Computed values

[r²SCAN] TaNb4Ga3 in I4/mcm, (101) surface, 11.3 Å film (remark: doubtful: the average over energy may be far from the value at the Fermi level itself, and can even change the other way): density of states within about 0.2 eV of the Fermi level = 0.819 states/eV per atom